Calculated properties

| Formula | Symmetry | Functional | Result |
|---|---|---|---|
| KCrHfS4 | Pm | DFT (r2SCAN) | magnitude of ms(Cr) with SOC 2.77 μB |
| KNaPa₂S₅ | I4/mcm | DFT (r2SCAN) | magnitude of ms(Pa) with SOC 0.72 μB; total ms (with SOC) 1.87 μB per formula unit |
| MnScPaO₆ | P312 | r2SCAN+U | magnitude of ms(Mn) with SOC 2.62 μB |
| Bi₂MnGaO₆ | P1 | r2SCAN+U | magnitude of ms(Mn) with SOC 3.33 μB; total ms (with SOC) 4.00 μB per formula unit |
| Sr₂ZnIrO₆ | I4/m | DFT (r2SCAN) | magnitude of ms(Ir) with SOC 1.07 μB; magnitude of ms(O) with SOC 0.16 μB |
| Ni₂VTe₃ | P2₁/m | r2SCAN+rVV10 | magnitude of ms(V) with SOC 1.23 μB |
| CeEuAgTe₂Se | Cmcm | r2SCAN+rVV10 | magnitude of ms(Ce) with SOC 1.00 μB; magnitude of ms(Eu) with SOC 6.83 μB; total ms (with SOC) 7.97 μB per formula unit |
| Hf₄CoRh₃ | I4/mmm | DFT (r2SCAN) | magnitude of ms(Co) with SOC 1.62 μB |
| BaIrOsO₆ | Imma | DFT (r2SCAN) | magnitude of ms(Ir) with SOC 0.06 μB; magnitude of ms(Os) with SOC 0.56 μB |
| Rb₂FeTe₃O₁₂ | R3̄m | DFT (r2SCAN) | magnitude of ms(Fe) with SOC 3.10 μB |
| CsUTe2F | P21/m | r2SCAN+rVV10 | magnitude of ms(U) with SOC 1.54 μB; total ms (with SOC) 1.89 μB per formula unit |
| MnFeCoSb | F4̄3m | DFT (r2SCAN) | magnitude of ms(Mn) with SOC 3.30 μB; magnitude of ms(Fe) with SOC 0.90 μB; magnitude of ms(Co) with SOC 1.06 μB; total ms (with SOC) 5.04 μB per formula unit |